Computed values

Formula; Space group; Theory; Formation enthalpy [eV atom⁻¹]; experimental value
ZrC; P6_3/mmc; r2SCAN; -0.9; ZrC (Fm-3m): formation enthalpy = -44.1 kcal/mol, or -0.956 eV/atom (298 K)
Hf3NbGaGe7; Imm2; r2SCAN; -0.4; -